DFT results

Compound & Symmetry & Method & Remark & E_rel (reference: Imm2 ordering, 30% unlike pairs) [meV per atom] \\
\hline
Mo2As2P & No. 8 & revTPSS & doubtful: it includes the strain energy of another functional's geometry & -28.43 \\